Simulation summary

With DFT (PBEsol), we obtain for the v_P× defect in Al4PSb3 (R3m, #160) (32-atom supercell, referenced to the pure elements) a formation energy of 3.09 eV.

With HSE06+D3(BJ), we obtain for a neutral In interstitial in In6Ga2Se7S (P3m1) (48-atom cell, from the pure elements) (remark: doubtful: it includes the strain energy of another functional's geometry) a formation energy of 1.41 eV.

Calculations on a neutral Ba interstitial in BaMg2Ag4Zn (R-3m) (32-atom cell, from the pure elements) with DFT (PBEsol) yield a formation energy of 1.66 eV.

With r²SCAN-L, we obtain for the v_Zr× defect (4-fold site) in C2GaZr4 (Cmcm, #63) (42-atom supercell, referenced to the pure elements) (remark: doubtful: it includes the strain energy of another functional's geometry) a formation energy of 5.89 eV.

Calculations on the Si_C× defect in CSi6Sn (P1, #1) (32-atom supercell, referenced to the pure elements) with PET-OMat-S (machine-learned potential) yield a formation energy of -0.79 eV.

With HSE06+D3(BJ), we obtain for the v_As× defect (next to 3 Mo) in As2Br2MoW (P3m1, #156) (24-atom supercell, referenced to the pure elements) (remark: doubtful: it includes the strain energy of another functional's geometry) a formation energy of 3.22 eV.

With SCAN+rVV10, we obtain for the Sb_In× defect (site 6 of 6) in GaIn6P6Sb (Cm, #8) (42-atom supercell, referenced to the pure elements) (remark: doubtful: it includes the strain energy of another functional's geometry) a formation energy of 2.32 eV.

Calculations on the v_Cd× defect (site 1 of 2) in CdS2Zn (Pmm2, #25) (24-atom supercell, referenced to the pure elements) with r2SCAN meta-GGA yield a formation energy of 4.26 eV.

With r2SCAN meta-GGA, we obtain for a neutral Ta vacancy in K3Ta2FeO9 (P-3m1) (30-atom cell, from the pure elements) a formation energy of 16.19 eV.

With optB88-vdW, we obtain for the Bi_Pd× defect (11-fold site) in AsBiPd5 (P4/mmm, #123) (28-atom supercell, referenced to the pure elements) (remark: doubtful: it includes the strain energy of another functional's geometry) a formation energy of 2.79 eV.

With PET-OMat-S (machine-learned potential), we obtain for the Cu_Co× defect (next to 6 Co, 4 Cu and 2 Ni) in Co4Cu3Ni (R-3m, #166) (32-atom supercell, referenced to the pure elements) a formation energy of 0.04 eV.

With SevenNet-l3i5 (machine-learned potential), we obtain for the v_As× defect (8-fold site) in As3RbZn4 (P4/mmm, #123) (32-atom supercell, referenced to the pure elements) a formation energy of 1.08 eV.